Calculated properties

| compound | space group | theory | highest magnetic moment on any atom [μ_B] | saturation magnetization [T] | energetic preference for ferromagnetism over the lowest-lying alternative ordering [meV per magnetic atom] |
|---|---|---|---|---|---|
| CaMnS2 | P4/nmm | DFT (r2SCAN) | 3.89 | 0.00 | -542 |